First-principles data

We ran DFT-r2SCAN on La2Ti3O9 [P-1, triclinic] and found that its m* of holes at 2° from the a-axis is 2.3 m₀, its m* of holes at 16° from the normal to (001) is 4.5 m₀ and its hole effective mass m_h* at 4° from the b* axis is 27 m₀.

When LiNbO3-type MgTiO3 is calculated with DFT-r2SCAN, the effective mass of holes in the a–b plane is 1.9 m₀ and the hole effective mass along the c axis is 5.8 m₀.

We ran r2SCAN+rVV10 on C2H6Br2S [P2_1/c, monoclinic] and found that its m* of holes at 12° from the a-axis is 3.5 m₀, its effective hole mass parallel to b is 3.8 m₀ and its m* of holes at 12° from the normal to (001) is 12 m₀.

When Ru(Se2O5)(SeO4) [Cc, monoclinic] is calculated with DFT-r2SCAN, the m* of holes at 14° from the a-axis is 4.1 m₀, the effective hole mass parallel to b is 4.3 m₀ and the m* of holes at 14° from the normal to (001) is 5.3 m₀.

When SrPrCuSe2S [Cmcm, orthorhombic] is calculated with DFT-r2SCAN, the hole mass along the a-axis is 0.83 m₀, the hole effective mass along the c axis is 1.2 m₀ and the effective hole mass parallel to b is 1.4 m₀.

When Tb3Si2S8I [C2/c, monoclinic] is calculated with DFT-r2SCAN, the effective mass of holes normal to the (100) plane is 0.96 m₀, the effective hole mass parallel to b is 3.1 m₀ and the hole effective mass along the c axis is 4.6 m₀.

When Tl3Bi2NpS6 [C2/m, monoclinic] is calculated with r2SCAN+rVV10, the effective hole mass parallel to b is 8.6 m₀, the m_h* at 13° from [101] is 20 m₀ and the m_h* at 17° from [10−1] is 33 m₀.

When BaYTe2F [P4/mmm] is calculated with r2SCAN+rVV10, the effective mass of holes in the a–b plane is 0.68 m₀ and the hole effective mass along the c axis is 0.24 m₀.

We ran r2SCAN+rVV10 on RbNaGe2As2 [P3m1] and found that its effective mass of holes in the a–b plane is 1.7 m₀ and its hole effective mass along the c axis is 0.12 m₀.

When LiCa2ScSe4 [P2/m] is calculated with DFT-r2SCAN, the effective hole mass parallel to b is 0.57 m₀, the hole mass along the a-axis is 0.72 m₀ and the effective mass of holes along c* is 1.4 m₀.

When C5H4INO [Pna2_1, orthorhombic] is calculated with r2SCAN+rVV10, the hole effective mass along the c axis is 4.4 m₀ and the hole mass along the a-axis is 20 m₀.

We ran DFT-r2SCAN on Y2Mo3O12 [C2/c, monoclinic] and found that its m_h* (3° from c) is 4.2 m₀, its effective hole mass parallel to b is 6.0 m₀ and its m_h at 3° to the (100) plane normal is 7.8 m₀.